LDA gives a (100)-oriented surface of ordered K0.6Na0.4Cl (Immm, no. 71) (film 8.3 angstroms in thickness) (remark: doubtful: it includes the strain energy of another functional's geometry) a specific surface energy of 0.4 J m⁻².

RPBE gives a (001)-oriented surface of rutile VO2 (film 7.1 angstroms in thickness) a total magnetic moment per atom of 0.2 Bohr magnetons per atom.